DFT results

1. system GeH3(CN): VASP (vdW-DF2) molar volume V/n 52.1 cm³/mol, calculated density 1.95 g cm⁻³